First-principles data

CuAu7Ga2Sb2 in I4/mmm was studied in r²SCAN, where its copper 3d density of states at the Fermi energy per eV per copper atom equals 0.092, its gold 5d density of states at the Fermi energy per eV per gold atom equals 0.094, its gallium 4s density of states at the Fermi energy per eV per gallium atom equals 0.054, its gallium 4p density of states at the Fermi energy per eV per gallium atom equals 0.45, its antimony 5s density of states at the Fermi energy per eV per antimony atom equals 0.041 and its antimony 5p density of states at the Fermi energy per eV per antimony atom equals 0.59.
Nb6CP2 in P21/c was studied in r²SCAN, where its niobium 4d density of states at the Fermi energy per eV per niobium atom equals 0.69, its carbon 2p density of states at the Fermi energy per eV per carbon atom equals 0.10 and its phosphorus 3p density of states at the Fermi energy per eV per phosphorus atom equals 0.064.
HfTi3Rh6 in P21/m was studied in r²SCAN, where its hafnium 5d density of states at the Fermi energy per eV per hafnium atom equals 0.34, its titanium 3d density of states at the Fermi energy per eV per titanium atom equals 0.55 and its rhodium 4d density of states at the Fermi energy per eV per rhodium atom equals 0.45.
W5Rh6Pt in Immm was studied in r²SCAN, where its tungsten 5d density of states at the Fermi energy per eV per tungsten atom equals 0.56, its rhodium 4d density of states at the Fermi energy per eV per rhodium atom equals 0.40 and its platinum 5d density of states at the Fermi energy per eV per platinum atom equals 0.49.
Within r2SCAN+U, MgCr7(SO4)12 in P1 is found to have a chromium 3d density of states at the Fermi energy per eV per chromium atom of 0.88, a sulfur 3p density of states at the Fermi energy per eV per sulfur atom of 0.004 and an oxygen 2p density of states at the Fermi energy per eV per oxygen atom of 0.17.
Within r²SCAN, ZrRh2Pt in P4/mmm is found to have a zirconium 4d density of states at the Fermi energy per eV per zirconium atom of 0.26, a rhodium 4d density of states at the Fermi energy per eV per rhodium atom of 0.73 and a platinum 5d density of states at the Fermi energy per eV per platinum atom of 0.42.
RhV2S6 in C2/m was studied in r2SCAN+rVV10, where its rhodium 4d density of states at the Fermi energy per eV per rhodium atom equals 0.46, its vanadium 3d density of states at the Fermi energy per eV per vanadium atom equals 0.80 and its sulfur 3p density of states at the Fermi energy per eV per sulfur atom equals 0.20.
Within r²SCAN, SrCu4As2 in R-3m is found to have a strontium 4d density of states at the Fermi energy per eV per strontium atom of 0.42, a copper 3d density of states at the Fermi energy per eV per copper atom of 0.062, an arsenic 4s density of states at the Fermi energy per eV per arsenic atom of 0.011 and an arsenic 4p density of states at the Fermi energy per eV per arsenic atom of 0.19.
LaCo6Ga6 in Immm was studied in r²SCAN, where its lanthanum 5d density of states at the Fermi energy per eV per lanthanum atom equals 0.40, its lanthanum 4f density of states at the Fermi energy per eV per lanthanum atom equals 0.065, its cobalt 3d density of states at the Fermi energy per eV per cobalt atom equals 0.55, its gallium 4s density of states at the Fermi energy per eV per gallium atom equals 0.023 and its gallium 4p density of states at the Fermi energy per eV per gallium atom equals 0.22.
Ca2Ni2Sn in Immm was studied in r²SCAN, where its calcium 3d density of states at the Fermi energy per eV per calcium atom equals 0.28, its nickel 3d density of states at the Fermi energy per eV per nickel atom equals 0.71, its tin 5s density of states at the Fermi energy per eV per tin atom equals 0.026 and its tin 5p density of states at the Fermi energy per eV per tin atom equals 0.85.
Within r²SCAN, BaOsO3 in Pm-3m is found to have a barium 5d density of states at the Fermi energy per eV per barium atom of 0.028, an osmium 5d density of states at the Fermi energy per eV per osmium atom of 0.64 and an oxygen 2p density of states at the Fermi energy per eV per oxygen atom of 0.11.
Within r²SCAN, Hf4Bi2SbAs in P-3m1 is found to have an arsenic 4p density of states at the Fermi energy per eV per arsenic atom of 0.023.
Ce2ScB6C3 in P6/mmm was studied in r²SCAN, where its cerium 5d density of states at the Fermi energy per eV per cerium atom equals 0.20, its cerium 4f density of states at the Fermi energy per eV per cerium atom equals 1.39, its scandium 3d density of states at the Fermi energy per eV per scandium atom equals 0.50, its boron 2p density of states at the Fermi energy per eV per boron atom equals 0.11 and its carbon 2p density of states at the Fermi energy per eV per carbon atom equals 0.17.
Mg3Pt5 in Pbam was studied in r²SCAN, where its platinum 5d density of states at the Fermi energy per eV per platinum atom equals 0.50.
Within r²SCAN, Hf2TiRh9 in P4/mmm is found to have a hafnium 5d density of states at the Fermi energy per eV per hafnium atom of 0.56, a titanium 3d density of states at the Fermi energy per eV per titanium atom of 0.90 and a rhodium 4d density of states at the Fermi energy per eV per rhodium atom of 0.69.
Within r²SCAN, Y3Pd7Ge4 in C2/m is found to have an yttrium 4d density of states at the Fermi energy per eV per yttrium atom of 0.63, a palladium 4d density of states at the Fermi energy per eV per palladium atom of 0.29, a germanium 4s density of states at the Fermi energy per eV per germanium atom of 0.035 and a germanium 4p density of states at the Fermi energy per eV per germanium atom of 0.56.
Within r²SCAN, Rh4Zn3Ga in I4/mmm is found to have a rhodium 4d density of states at the Fermi energy per eV per rhodium atom of 0.55, a zinc 3d density of states at the Fermi energy per eV per zinc atom of 0.020, a gallium 4s density of states at the Fermi energy per eV per gallium atom of 0.047 and a gallium 4p density of states at the Fermi energy per eV per gallium atom of 0.19.
YPdAs2 in I4/mmm was studied in r²SCAN, where its yttrium 4d density of states at the Fermi energy per eV per yttrium atom equals 0.51, its palladium 4d density of states at the Fermi energy per eV per palladium atom equals 0.72, its arsenic 4s density of states at the Fermi energy per eV per arsenic atom equals 0.028 and its arsenic 4p density of states at the Fermi energy per eV per arsenic atom equals 0.57.
Bi2NiSbO8 in Cmmm was studied in r2SCAN+U, where its bismuth 6s density of states at the Fermi energy per eV per bismuth atom equals 0.22, its bismuth 6p density of states at the Fermi energy per eV per bismuth atom equals 0.006, its nickel 3d density of states at the Fermi energy per eV per nickel atom equals 0.053, its antimony 5s density of states at the Fermi energy per eV per antimony atom equals 0.021, its antimony 5p density of states at the Fermi energy per eV per antimony atom equals 0.019 and its oxygen 2p density of states at the Fermi energy per eV per oxygen atom equals 0.12.
Within r²SCAN, LaCuZn4 in P-6m2 is found to have a lanthanum 5d density of states at the Fermi energy per eV per lanthanum atom of 0.93, a lanthanum 4f density of states at the Fermi energy per eV per lanthanum atom of 0.12, a copper 3d density of states at the Fermi energy per eV per copper atom of 0.083 and a zinc 3d density of states at the Fermi energy per eV per zinc atom of 0.008.
BaCuSi in P213 was studied in r²SCAN, where its barium 5d density of states at the Fermi energy per eV per barium atom equals 0.44, its copper 3d density of states at the Fermi energy per eV per copper atom equals 0.14 and its silicon 3p density of states at the Fermi energy per eV per silicon atom equals 0.64.
Within r²SCAN, Sc4SiSb in C2/c is found to have a scandium 3d density of states at the Fermi energy per eV per scandium atom of 0.95, a silicon 3p density of states at the Fermi energy per eV per silicon atom of 0.11, an antimony 5s density of states at the Fermi energy per eV per antimony atom of 0.010 and an antimony 5p density of states at the Fermi energy per eV per antimony atom of 0.095.
PuNi3-type ThFe3 was studied in r²SCAN, where its thorium 6d density of states at the Fermi energy per eV per thorium atom equals 0.60, its thorium 5f density of states at the Fermi energy per eV per thorium atom equals 0.28 and its iron 3d density of states at the Fermi energy per eV per iron atom equals 0.71.
Mg3Pd2In2 in R-3m was studied in r²SCAN, where its palladium 4d density of states at the Fermi energy per eV per palladium atom equals 0.12, its indium 5s density of states at the Fermi energy per eV per indium atom equals 0.071 and its indium 5p density of states at the Fermi energy per eV per indium atom equals 0.50.
Within r2SCAN+U, NiCmO3 in Pnma is found to have a nickel 3d density of states at the Fermi energy per eV per nickel atom of 0.17, a Cm-6d N(EF) in states per eV per Cm atom of 0.019, a Cm-5f N(EF) in states per eV per Cm atom of 0.34 and an oxygen 2p density of states at the Fermi energy per eV per oxygen atom of 0.23.
Within r²SCAN, La2Cu7Al in P-4m2 is found to have a lanthanum 5d density of states at the Fermi energy per eV per lanthanum atom of 0.87, a lanthanum 4f density of states at the Fermi energy per eV per lanthanum atom of 0.10, a copper 3d density of states at the Fermi energy per eV per copper atom of 0.089 and an aluminum 3p density of states at the Fermi energy per eV per aluminum atom of 0.81.
YRuSi3 in I4mm was studied in r²SCAN, where its yttrium 4d density of states at the Fermi energy per eV per yttrium atom equals 0.32, its ruthenium 4d density of states at the Fermi energy per eV per ruthenium atom equals 0.47 and its silicon 3p density of states at the Fermi energy per eV per silicon atom equals 0.21.
Within r²SCAN, Sr3Pt4In4 in Immm is found to have a strontium 4d density of states at the Fermi energy per eV per strontium atom of 0.30, a platinum 5d density of states at the Fermi energy per eV per platinum atom of 0.20, an indium 5s density of states at the Fermi energy per eV per indium atom of 0.063 and an indium 5p density of states at the Fermi energy per eV per indium atom of 0.56.
ScFePd4Ga2 in P4/mmm was studied in r²SCAN, where its scandium 3d density of states at the Fermi energy per eV per scandium atom equals 0.51, its iron 3d density of states at the Fermi energy per eV per iron atom equals 1.15, its palladium 4d density of states at the Fermi energy per eV per palladium atom equals 0.28, its gallium 4s density of states at the Fermi energy per eV per gallium atom equals 0.046 and its gallium 4p density of states at the Fermi energy per eV per gallium atom equals 0.45.
Within r²SCAN, VPd14Pt in P4/mmm is found to have a vanadium 3d density of states at the Fermi energy per eV per vanadium atom of 1.33, a palladium 4d density of states at the Fermi energy per eV per palladium atom of 1.13 and a platinum 5d density of states at the Fermi energy per eV per platinum atom of 1.30.
SmAu3Al7 in R-3c was studied in r²SCAN, where its samarium 5d density of states at the Fermi energy per eV per samarium atom equals 0.29, its gold 5d density of states at the Fermi energy per eV per gold atom equals 0.036 and its aluminum 3p density of states at the Fermi energy per eV per aluminum atom equals 0.15.
Within r²SCAN, VRu5Ga4 in P4/mmm is found to have a vanadium 3d density of states at the Fermi energy per eV per vanadium atom of 0.24, a ruthenium 4d density of states at the Fermi energy per eV per ruthenium atom of 0.98, a gallium 4s density of states at the Fermi energy per eV per gallium atom of 0.007 and a gallium 4p density of states at the Fermi energy per eV per gallium atom of 0.11.